{"formula": "Ga1 O2 Sn1", "sg": "R-3m", "xc": "a learned potential, on slabs that it relaxed and DFT didn't", "mean surface energy of the equilibrium shape, from slabs that a learned potential relaxed and DFT didn't [J/m²]": 0.641, "share of the equilibrium shape on its main form of face, from slabs that a learned potential relaxed and DFT didn't [%]": 66, "flatness of the equilibrium shape, from slabs that a learned potential relaxed and DFT didn't": 1.16, "elongation of the equilibrium shape, from slabs that a learned potential relaxed and DFT didn't": 1, "sphericity of the equilibrium shape, from slabs that a learned potential relaxed and DFT didn't": 0.88}
{"formula": "Ba1 Rh2 Si9", "sg": "C2/c", "xc": "a learned potential, on slabs that it relaxed and DFT didn't", "mean surface energy of the equilibrium shape, from slabs that a learned potential relaxed and DFT didn't [J/m²]": 1.40, "share of the equilibrium shape on its main form of face, from slabs that a learned potential relaxed and DFT didn't [%]": 13, "flatness of the equilibrium shape, from slabs that a learned potential relaxed and DFT didn't": 1.07, "elongation of the equilibrium shape, from slabs that a learned potential relaxed and DFT didn't": 1.041, "sphericity of the equilibrium shape, from slabs that a learned potential relaxed and DFT didn't": 0.97}
{"formula": "Ruddlesden-Popper Sr3Fe2O7", "xc": "a learned potential, on slabs that it relaxed and DFT didn't", "mean surface energy of the equilibrium shape, from slabs that a learned potential relaxed and DFT didn't [J/m²]": 0.943, "share of the equilibrium shape on its main form of face, from slabs that a learned potential relaxed and DFT didn't [%]": 41, "flatness of the equilibrium shape, from slabs that a learned potential relaxed and DFT didn't": 1.32, "elongation of the equilibrium shape, from slabs that a learned potential relaxed and DFT didn't": 1, "sphericity of the equilibrium shape, from slabs that a learned potential relaxed and DFT didn't": 0.86}
{"formula": "O2 Rb2", "sg": "Immm", "xc": "a learned potential, on slabs that it relaxed and DFT didn't", "mean surface energy of the equilibrium shape, from slabs that a learned potential relaxed and DFT didn't [J/m²]": 0.25, "share of the equilibrium shape on its main form of face, from slabs that a learned potential relaxed and DFT didn't [%]": 72, "flatness of the equilibrium shape, from slabs that a learned potential relaxed and DFT didn't": 1.05, "elongation of the equilibrium shape, from slabs that a learned potential relaxed and DFT didn't": 1.66, "sphericity of the equilibrium shape, from slabs that a learned potential relaxed and DFT didn't": 0.81}
{"formula": "Ga3 In1 O6", "sg": "Cm", "xc": "a learned potential, on slabs that it relaxed and DFT didn't", "mean surface energy of the equilibrium shape, from slabs that a learned potential relaxed and DFT didn't [J/m²]": 1.15, "share of the equilibrium shape on its main form of face, from slabs that a learned potential relaxed and DFT didn't [%]": 45, "flatness of the equilibrium shape, from slabs that a learned potential relaxed and DFT didn't": 1.69, "elongation of the equilibrium shape, from slabs that a learned potential relaxed and DFT didn't": 1.16, "sphericity of the equilibrium shape, from slabs that a learned potential relaxed and DFT didn't": 0.83}
{"formula": "Ruddlesden-Popper Sr3Mn2O7", "case": "face: (0 0 1)", "xc": "a learned potential, on slabs that it relaxed and DFT didn't", "mean surface energy of the equilibrium shape, from slabs that a learned potential relaxed and DFT didn't [J/m²]": 1.00, "share of the equilibrium shape on its main form of face, from slabs that a learned potential relaxed and DFT didn't [%]": 45, "flatness of the equilibrium shape, from slabs that a learned potential relaxed and DFT didn't": 1.48, "elongation of the equilibrium shape, from slabs that a learned potential relaxed and DFT didn't": 1, "sphericity of the equilibrium shape, from slabs that a learned potential relaxed and DFT didn't": 0.84, "share of the equilibrium shape on {001}, from slabs that a learned potential relaxed and DFT didn't [%]": 45.4}
{"formula": "In1 Mo1 Ti2", "sg": "Fm-3m", "xc": "a learned potential, on slabs that it relaxed and DFT didn't", "mean surface energy of the equilibrium shape, from slabs that a learned potential relaxed and DFT didn't [J/m²]": 2.24, "share of the equilibrium shape on its main form of face, from slabs that a learned potential relaxed and DFT didn't [%]": 61, "flatness of the equilibrium shape, from slabs that a learned potential relaxed and DFT didn't": 1, "elongation of the equilibrium shape, from slabs that a learned potential relaxed and DFT didn't": 1, "sphericity of the equilibrium shape, from slabs that a learned potential relaxed and DFT didn't": 0.96}
{"formula": "Al4 Ga1 Sb5", "sg": "Imm2", "xc": "a learned potential, on slabs that it relaxed and DFT didn't", "mean surface energy of the equilibrium shape, from slabs that a learned potential relaxed and DFT didn't [J/m²]": 0.77, "share of the equilibrium shape on its main form of face, from slabs that a learned potential relaxed and DFT didn't [%]": 62, "flatness of the equilibrium shape, from slabs that a learned potential relaxed and DFT didn't": 1.04, "elongation of the equilibrium shape, from slabs that a learned potential relaxed and DFT didn't": 1, "sphericity of the equilibrium shape, from slabs that a learned potential relaxed and DFT didn't": 0.91}
{"formula": "As1 Bi1 Ga2", "sg": "I-42d", "case": "face: (0 0 1)", "xc": "a learned potential, on slabs that it relaxed and DFT didn't", "mean surface energy of the equilibrium shape, from slabs that a learned potential relaxed and DFT didn't [J/m²]": 0.67, "share of the equilibrium shape on its main form of face, from slabs that a learned potential relaxed and DFT didn't [%]": 56, "flatness of the equilibrium shape, from slabs that a learned potential relaxed and DFT didn't": 1, "elongation of the equilibrium shape, from slabs that a learned potential relaxed and DFT didn't": 1.02, "sphericity of the equilibrium shape, from slabs that a learned potential relaxed and DFT didn't": 0.94, "share of the equilibrium shape on {001}, from slabs that a learned potential relaxed and DFT didn't [%]": 1.7}
{"formula": "La2 O7 Sn2", "sg": "P21/c", "xc": "a learned potential, on slabs that it relaxed and DFT didn't", "mean surface energy of the equilibrium shape, from slabs that a learned potential relaxed and DFT didn't [J/m²]": 1.04, "share of the equilibrium shape on its main form of face, from slabs that a learned potential relaxed and DFT didn't [%]": 28, "flatness of the equilibrium shape, from slabs that a learned potential relaxed and DFT didn't": 1.154, "elongation of the equilibrium shape, from slabs that a learned potential relaxed and DFT didn't": 1, "sphericity of the equilibrium shape, from slabs that a learned potential relaxed and DFT didn't": 0.93}
{"formula": "As1 Mg1 P1 Si1", "sg": "I212121", "xc": "a learned potential, on slabs that it relaxed and DFT didn't", "mean surface energy of the equilibrium shape, from slabs that a learned potential relaxed and DFT didn't [J/m²]": 0.95, "share of the equilibrium shape on its main form of face, from slabs that a learned potential relaxed and DFT didn't [%]": 36, "flatness of the equilibrium shape, from slabs that a learned potential relaxed and DFT didn't": 1.05, "elongation of the equilibrium shape, from slabs that a learned potential relaxed and DFT didn't": 1, "sphericity of the equilibrium shape, from slabs that a learned potential relaxed and DFT didn't": 0.919}
{"formula": "Er1 I6 K1 Na2", "sg": "C2", "xc": "a learned potential, on slabs that it relaxed and DFT didn't", "mean surface energy of the equilibrium shape, from slabs that a learned potential relaxed and DFT didn't [J/m²]": 0.20, "share of the equilibrium shape on its main form of face, from slabs that a learned potential relaxed and DFT didn't [%]": 24, "flatness of the equilibrium shape, from slabs that a learned potential relaxed and DFT didn't": 1.22, "elongation of the equilibrium shape, from slabs that a learned potential relaxed and DFT didn't": 1.123, "sphericity of the equilibrium shape, from slabs that a learned potential relaxed and DFT didn't": 0.93}